At the PET-OMat-S (machine-learned potential) level, a Pb_In center (next to 2 Hg and 4 Te) in HgIn2Te2 [P-1] (on 1 of 12 sublattice sites) shows an energy of substitution of 0.01 eV. According to PBEsol, an Ag_Cu⁰ center (next to 2 Ag, 6 Cu and 4 Pd) in Cu5AgPd2 [I4/mmm] (cell size N_atoms = 32) has an average DOS within approximately ±0.4 eV of the Fermi level of 0.347 states/eV per atom. According to OFR2, a Hg_Al center (site 1 of 4) in Al3Cu [R-3m] (on 1 of 24 sublattice sites) (remark: doubtful: it includes the strain energy of another functional's geometry) has an energy of substitution of 0.75 eV. At the HSE12s level, the (0001) surface of trigonal Na3InCl6 [P-31c] (6.2 Å film) shows a calculated energy band gap of 5.61 eV.